Calculated properties

Task: estimate the r²SCAN+U result for Mn₂InO₄ in #160.
Answer: volumetric mass density 5.61 g cm⁻³ and ΔE vs. competing phases 26 meV/atom

Task: estimate the r²SCAN+D4 result for Bi₄O₅Se in #13.
Answer: volumetric mass density 9.33 g cm⁻³ and ΔE vs. competing phases 32 meV/atom

Q: What does r²SCAN give for Ca₂NiPt in #225?
A: The volumetric mass density is 6.82 g cm⁻³, the ΔE vs. competing phases is 201 meV/atom, the atomization energy per atom is 4.05 eV atom⁻¹ and the total density of states (TDOS) at EF is 0.25 per eV per atom.

Q: What does GGA-PBEsol give for Cs3As7 in P21/m?
A: The volumetric mass density is 4.06 g cm⁻³.

Task: estimate the r²SCAN result for K3InP2 in Ibam.
Answer: volumetric mass density 2.58 g cm⁻³ and atomization energy per atom 2.49 eV atom⁻¹
Experiment gives it a density of 2.58 g/cm³ (orthorhombic, X-ray density).

Q: What does r²SCAN give for RbGaMo₂O₈ in #147?
A: The volumetric mass density is 3.95 g cm⁻³, the ΔE vs. competing phases is -11 meV/atom and the atomization energy per atom is 5.30 eV atom⁻¹.

Q: What does r²SCAN give for Zr₃Pd₃Ga₂Te in #156?
A: The volumetric mass density is 7.80 g cm⁻³ and the atomization energy per atom is 4.90 eV atom⁻¹.

Q: What does r²SCAN+U give for Mn₂UO₆ in #162?
A: The volumetric mass density is 7.20 g cm⁻³ and the total density of states (TDOS) at EF is 0.321 per eV per atom.

Task: estimate the r²SCAN result for Y₂NiAuAl₆ in #99.
Answer: volumetric mass density 5.32 g cm⁻³, ΔE vs. competing phases 28 meV/atom, atomization energy per atom 4.40 eV atom⁻¹ and total density of states (TDOS) at EF 0.36 per eV per atom

Q: What does r²SCAN give for GdAlF6 in Fm-3m?
A: The volumetric mass density is 3.80 g cm⁻³, the ΔE vs. competing phases is 63 meV/atom and the atomization energy per atom is 5.69 eV atom⁻¹.

Task: estimate the r²SCAN result for Gd₂LuPt₂ in #148.
Answer: volumetric mass density 12.09 g cm⁻³, ΔE vs. competing phases -8 meV/atom, atomization energy per atom 5.86 eV atom⁻¹ and total density of states (TDOS) at EF 0.75 per eV per atom

Task: estimate the r²SCAN+U result for K2FeO3 in C2/c.
Answer: volumetric mass density 3.21 g cm⁻³ and ΔE vs. competing phases 24 meV/atom